Calculated properties

rev-vdW-DF2 predicts that AlCl3 on Al/Ir-terminated IrAl(110) with 9.8 preadsorbed F atoms/nm² (lateral cell area: 1.02 nm²) (remark: this method missed its lab check on clean surfaces; the surface itself rearranges; the layer rearranges into a lower form than its reference; an adsorbed state may be short-lived; it may split as it lands; the layer has a lower arrangement that the search missed; the search may have missed a lower arrangement of the layer; may include a further rebuilding of the surface) has a ΔE_ads (negative for stable adsorption) of -2.30 eV.
r2SCAN+rVV10 gives the reaction O-H* + AlMe3 → O-AlMe2* + CH4 (first ligand exchange) on hydroxylated monoclinic HfO2 (-111) with terminal OH, bridging OH and H2O densities of 2.3, 2.3 and 2.3 nm⁻² respectively (lateral cell area of 1.31 nm²) a d(H–C) at the TS (bond formed) of 1.37 Å, a d(Al–O) at the TS (bond formed) of 1.83 Å, a TS bond length of the O–H bond that is cleaved of 1.26 Å, a TS bond length of the Al–C bond that is cleaved of 2.11 Å and a lower bound on the imaginary frequency of the transition state of 948 cm-1.
a mean-field microkinetic model on rev-vdW-DF2 (worse than guessing on published processes) gives thermal Pt ALD on Pt(111) (Pt(acac)2 + CH3OH) (doses: 10 Pa for 2 s then 100 Pa for 10 s, with 5 s purges, acac: acetylacetonate) (remark: this model missed its lab check; the model has no sink for the precursor's carbon, so any that stays limits growth; no growth of Pt, with solid C favoured; that may be false, as this functional puts deposition too far uphill) a net per-cycle Pt growth at 100 °C of 0.00 atoms/nm², a net per-cycle Pt growth at 200 °C of 0.00 atoms/nm², a net per-cycle Pt growth at 300 °C of 0.020 atoms/nm² and a net per-cycle Pt growth at 400 °C of 0.11 atoms/nm².
HSE06 (relaxed in HSE06) gives interstitial O in amorphous Ga-Zn oxide (Ga:Zn = 1:5) (at a site where it rests at charge 0 as a peroxide ion, with O bonded to Zn at 2.02 Å, Zn at 2.03 Å, Zn at 2.10 Å, and O bonded to Zn at 1.96 Å, Zn at 2.16 Å, Fermi level at the conduction band minimum, against ½O2) (remark: a learned potential made the glass; not checked against measurements, and a related check on crystals missed; one site in one model) an E_f (q = 0) of 0.81 eV.
r2SCAN+rVV10 predicts that the etch step (*Si)(*SiH)2Si• + COF2(g) → (*Si)(*SiH)2SiF + COF(g) (the dangling bond taking F from COF2) on Si(110) surface with each topmost Si atom bonded to one H atom (1.25 nm² slab model) has a ZPE correction to Ea (adsorbed state → TS) of -0.07 eV, a zero-point correction to the barrier measured from the separated reactants of -0.06 eV, a zero-point energy term in the adsorption energy of the pre-reaction complex of 0.01 eV and a zero-point vibrational energy (ZPVE) correction to the reaction energy, with reactants and products at infinite separation of -0.08 eV.
TASK on r2SCAN geometries predicts that β-Ga2O3 (C2/m) with Lu on 1.67% of the Ga sites (6.3×10²⁰ cm⁻³) (periodic array of neutral dopants, site beside 6 O, at the undoped r2SCAN lattice, no spin-orbit coupling) (remark: not checked against measurements) has a dopant-induced VB edge shift (host-core reference) of -0.008 eV, a fraction of spectral weight preserved at the valence band edge of 99 %, a lutetium character of the valence band edge of 0.1 %, a conduction-band shift ΔEc relative to the undoped crystal, aligned at the host cores of 0.055 eV, a band-unfolding weight of the CBM state of 98 % and a Lu character of the CBM of 0.4 %.
rev-vdW-DF2 predicts that the band of the O-H stretch of weakly hydrogen-bonded OH bonded to Si (one mode per cell) at the reacting site after the step O-H* + SiMe3(NEt2) → O-SiMe2(NEt2)* + CH4 on α-cristobalite SiO2(101) with 4.9 single silanols per nm² (1.6 nm² cell) (remark: the product may have lower forms) has a mean bond distance of the stretching bonds of 0.979 Å.
GGA-PBEsol gives Zn in the symmetric tilt Σ3(111)/[1-10] GB of fcc Ir (0.77 nm² per solute atom) (remark: the same calculation in r2SCAN missed its lab check) an energy change on moving the solute from a substitutional site in bulk Ir to the most stable segregation site of -0.21 eV.
PBEsol ΔSCF on r2SCAN+rVV10 geometries gives a surface W atom (bonded to H, O and 10 W, and to S of the adsorbate; 1.1 Å below the adsorbate-free surface's top heavy atom) beside reacted EtSH (split into C2H5S (on W) and H (on W)) on W(110)-(2×1) with 0.5 ML of O in threefold hollow sites (0.88 nm⁻² coverage) (remark: its lab check passed, but had no case like this; other products may be lower) a W 4f7/2 binding energy (referenced to the Fermi level, calibrated to one measured line) of 31.66 eV and a ΔEB(W 4f7/2) relative to the substrate line of 0.26 eV.
ωB97M-V/SMD//B3LYP-D4 predicts that the first transition state in the aqueous cleavage of the Si-Si bond of SiH3-SiH3 (a cluster model of silicon) by HF2⁻ (1 further explicit water, etchant at 1 mol/L, associative path; at this point: Si-F forms) (remark: the vibrations don't confirm a saddle) has a Si-Si Wiberg bond order (bond to the leaving group) of 0.99, an IAO-derived charge of the silicon center of 0.52 e, an intrinsic atomic orbital (IAO) charge of the departing silicon of 0.35 e and a Wiberg index of the developing Si···F bond of 0.21.
r2SCAN+rVV10 predicts that amorphous Si2N2O with 1.7 NH2, 3.4 OH and 3.4 NH per nm², after adsorbing 5.1 HF per nm² (A = 1.18 nm² per surface cell) (remark: a rebuilt layer, which a real surface needn't reach; one patch of a glass that a learned potential made; the starting surface has a lower form) has a broken backbonds per supercell of 10.
DD-PBE0 on HSE06 geometries gives the Zn_Ga–V_O center in IGZO (InGaZnO4) in #10 (Ga and Zn ordered in rows, charge 0, spin 1/2, on the O site with 2 Ga and 2 Zn at a mean 1.99 Å, about Cs symmetry, nucleus: O with 2 Ga at 1.87 to 1.95 Å and 2 Zn at 2.05 to 2.21 Å, 2.21 Å from the atom with the most spin, mean of 2 alike) (remark: this charge is never the stable one; the sign means little, as η is near 1) an electric quadrupole interaction constant eQV_zz/h of O-17 of 3.32 MHz.
RPBE ΔSCF on r2SCAN+rVV10 geometries gives a Cl atom (in Cl3Ta; bonded to Ta) of reacted TaCl5 (split into Cl3Ta (on Ni and Si) and 2 × Cl (on Si)) on clean (010) face of orthorhombic NiSi (Pnma, shortest axis b) (0.89 nm⁻² coverage) (remark: not checked against measurements; the thin slab distorts; the surface is metastable, as it has a lower form; other products may be lower) a ΔEB(Cl 2p3/2) + Φ(adsorbate-free surface), relative to the average over 5 Cl bonded to Ta in gaseous TaCl5 of -2.53 eV.
harmonic transition-state theory on RPBE//rev-vdW-DF2 predicts that the elementary step *SiF3 → *SiF2 + *F on tetragonal-phase MoSi2(110) with mixed Mo/Si termination has a log10 of the rate constant of the forward reaction in s⁻¹ at 200 °C of 4.3, a log10 of the rate constant of the forward reaction in s⁻¹ at 300 °C of 5.8, a log10 of the rate constant of the forward reaction in s⁻¹ at 400 °C of 6.9 and a log10 of the reverse rate coefficient in s⁻¹ per surface site at 300 °C, for unit coverages of the reacting species of 11.2.
r²SCAN gives InP (F-43m) with Hg on 3.12% of the In sites (6.1×10²⁰ cm⁻³) (periodic array of neutral dopants, at the undoped r2SCAN+rVV10 lattice) (remark: not checked against measurements) an average relative lattice constant change expected on relaxing the supercell of -0.028 %, a dopant lattice expansion coefficient β = (Δa/a)/N of -0.46 Å3 and a calculated lattice-strain component of ΔEg upon doping of 0.005 eV.
r²SCAN predicts that an O atom (bonded to 2 In and 2 Zn; 2.45 Å from the defect) at an O vacancy (charge +2; the missing O was bonded to 3 In and 1 Zn; nearest metals In at 2.3 Å, In at 2.3 Å, In at 2.4 Å, Zn at 2.8 Å and Zn at 3.3 Å) in amorphous phase of In-Ga-Zn-O with 2:1:3 cation stoichiometry (remark: not checked against measurements; a learned potential made the glass; without the cell's charged background, about 0.2 eV higher per unit of positive charge; with the core hole its sign may differ) has an O 1s BE shift (initial state only) vs. mean O BE of the defect-free film of 0.20 eV and an initial-state chemical shift of the O 1s XPS binding energy from the same atom's defect-free value of 0.20 eV.